Computed values

H2S adsorbed on bare Si(111), with adatoms and rest atoms (2×2), coverage 0.65 per nm², reacted: split into SH (on Si) and H (on Si), 1 S-H bond opened by ωB97M-V//r²SCAN+rVV10 (remark: the same calculation in r2SCAN+rVV10 missed its lab check; other products may be lower) → reactive adsorption energy from the gas (negative if exothermic) -2.50 eV
pristine Mo(110), bis(ethylcyclopentadienyl)ruthenium adsorbed on a full inhibitor layer of pyridine (bound by pyridine → C5H4N* + ½ H2; 4.6 per nm²), less one molecule per cell,, in-plane cell area 1.54 nm² by rev-vdW-DF2//r²SCAN+rVV10 (remark: not checked against measurements) → molecular adsorption energy, E(surface + molecule) − E(surface) − E(molecule) -0.80 eV
monoclinic (P21/c) Hf0.5Zr0.5O2 with La on 12.5% of the cation sites and compensating vacancies on 3.12% of the O sites, clamped to the polar phase's (001) plane at 0% biaxial strain, in its own lowest orientation, one quasi-random Hf14Zr14La4O62 cell by r²SCAN+rVV10 → mean qB(La) 2.15 e, mean qB(Hf) 2.71 e, mean qB(Zr) 2.67 e, mean qB(O) -1.35 e
a-SiCN:H with 39 at.% H (modeled as Si36N22C28H54), reaction Si-H + H2S → Si-SH + H2 of one molecule with one Si-H bond, attack at Si bearing 1 H, 2 N and 1 C, leaving H attached to 1 Si, at one 1.49 Å bond selected for a low-energy TS by transition-state theory on r²SCAN+rVV10 (remark: not checked against measurements; the glass is a bond-switching model; other bonds change too; may be several orders of magnitude too high; no tunnelling or back reaction) → log10 of the rate constant in s⁻¹ from the pre-reaction complex at 25 °C -18.9, log10 of the reaction rate per bond in s⁻¹ at 25 °C, in equilibrium with the gas at 1 bar -19.0
O interstitial in 1:1:2 (In:Ga:Zn) amorphous In-Ga-Zn oxide, at a site where it rests at charge 0 as a peroxide ion, with O bonded to Zn at 1.98 Å, In at 2.30 Å, In at 2.33 Å, and O bonded to Zn at 2.05 Å, Zn at 2.30 Å, Fermi level at the conduction band minimum, against ½O2 by DFT (r2SCAN) (remark: a learned potential made the glass; not checked against measurements, and a related check on crystals missed; a single hole may be bound too weakly; one site in one model) → E_f (q = -1) -0.66 eV
amorphous multicomponent oxide with In, Ga and Zn cations in a mole ratio of 3:1:1, O atom (bonded to 4 In; 3.50 Å from the defect) at interstitial H (charge +1; as a hydroxyl; nearest metals In at 2.5 Å, Ga at 2.6 Å, In at 2.7 Å, In at 2.7 Å and In at 2.8 Å) by DFT (r2SCAN) (remark: such values missed their lab check; a learned potential made the glass) → ¹⁷O quadrupolar coupling constant C_Q 2.38 MHz, quadrupolar asymmetry parameter ηQ 0.78
bare wurtzite ZnO(10-10), reaction Zn* + Ga(CH3)3(g) → [1 Ga in Zn's place, with 1 CH3 adsorbed]* + Zn(CH3)2(g) at a top Zn atom (originally bonded to 3 O), 1.34 nm² cell by r²SCAN+rVV10 (remark: not checked against measurements) → reaction energy ΔE of the surface conversion -1.07 eV
third transition state in the aqueous cleavage of the Si-Si bond of SiH2(OH)-SiH(SiH3)2 (a cluster model of silicon) by HF, 3 further explicit waters, etchant at 1 mol/L, associative path; at this point: 3 H transfers by B3LYP-D4/C-PCM → Si–Si_LG distance (LG: leaving group) 4.169 Å, magnitude of the imaginary vibrational frequency 745 1/cm
amorphous Al2O3 surface bearing 7.2 OH groups per nm², reaction C10H23OSi* + H* → C10H24OSi at a full inhibitor layer of (dimethylamino)dimethyl(octyl)silane (bound by SiMe2(nOct)(NMe2) + H* → SiC10H23* + C2H7N; 2.7 per nm²), in-plane cell area 1.11 nm² by transition-state theory on rev-vdW-DF2//r²SCAN+rVV10 (remark: r2SCAN+rVV10 missed its lab check on layers' densities and losses; crowded by its periodic images; one patch of a glass that a learned potential made; the loss may only thin the layer; the slab has a lower form) → log10 of the site-normalised net rate (s⁻¹) at 150 °C, parallel reactions not considered 2.3, log10 of the site-normalised net rate (s⁻¹) at 250 °C, parallel reactions not considered 5.9, log10 of the site-normalised net rate (s⁻¹) at 350 °C, parallel reactions not considered 8.3, log10 of the site-normalised net rate (s⁻¹) at 450 °C, parallel reactions not considered 10.0
gas-phase dissociative ionization e⁻ + Rh(C5Me5)(CO) → Rh(CO) + C5Me5⁺ + 2 e⁻ by B2GP-PLYP-D3(BJ)//ωB97X-D3(BJ) (remark: not checked against measurements; a ground state's spin is unsure) → thermodynamic energy threshold E_thr at 0 K 10.02 eV
amorphous multicomponent oxide with In, Ga and Zn cations in a mole ratio of 1:1:4, O atom (bonded to 4 Zn; 2.93 Å from the defect) at interstitial H (charge -1; as H on metal; nearest metals Zn at 1.7 Å, Zn at 1.8 Å, Zn at 2.2 Å, Zn at 2.7 Å and Zn at 2.9 Å) by DFT (r2SCAN) (remark: such values missed their lab check; a learned potential made the glass; usually not the lowest form at this charge) → ¹⁷O quadrupolar coupling constant C_Q 3.68 MHz, quadrupolar asymmetry parameter ηQ 0.70
defect-pyrochlore-type PbHfO3, zero applied stress by HSE06 on r²SCAN+rVV10 geometries (remark: not checked against measurements; the defect-pyrochlore cell's phonons weren't tested) → relative phase energy E − E(perovskite) 416.2 meV per formula unit
hexagonal La2O3 (P-3m1), Sn on La's site, charge -1, atom: Sn with 4 O at 2.19 to 2.30 Å, part of the defect by DFT (r2SCAN) → ground-state Bader charge of Sn 1.35 e
cubic gallium arsenide, B_{i}, q = +1, n_def = 1 × 10²⁰ cm⁻³, no scattering by free carriers by r²SCAN + T-matrix and Boltzmann transport (remark: this method missed its lab check on dopants that give free carriers; the defect's scattering is probably a little low) → drop in κ_lat at T = 300 K 49 %, extra thermal resistivity at T = 300 K 23 m K/kW
(CH3)3CN(ads) layer on hex-MoSi2(10-11) (Si-term.), slab cell with a surface area of 1.07 nm² by optB88-vdW//rev-vdW-DF2 (remark: not checked against measurements) → average formation energy per adsorbate at a coverage of 0.9 nm⁻², relative to gas-phase CH4, NH3 and H2 1.57 eV, average formation energy per adsorbate at a coverage of 1.9 nm⁻², relative to gas-phase CH4, NH3 and H2 1.64 eV, average formation energy per adsorbate at a coverage of 2.8 nm⁻², relative to gas-phase CH4, NH3 and H2 1.79 eV, average formation energy per adsorbate at a coverage of 3.7 nm⁻², relative to gas-phase CH4, NH3 and H2 1.98 eV
amorphous InZnO_x (In/Zn = 1/5), O atom (bonded to 1 In and 3 Zn; 3.36 Å from the defect) at an O vacancy holding one H (charge -1; as H on metal; the missing O was bonded to 4 Zn; nearest metals Zn at 1.8 Å, Zn at 1.9 Å, Zn at 2.2 Å, Zn at 2.8 Å and Zn at 3.4 Å) by DFT (r2SCAN) (remark: not checked against measurements; a learned potential made the glass; it may ionize in a larger cell; metals trap two of the electrons, and in HSE06 such forms are almost never as stable as charge +1; without the cell's charged background, about 0.2 eV higher per unit of positive charge; with the core hole its sign may differ) → initial-state O 1s core-level shift (CLS) from the mean O binding energy in the defect-free film 0.50 eV, change in the atom's initial-state O 1s binding energy on introducing the defect 0.16 eV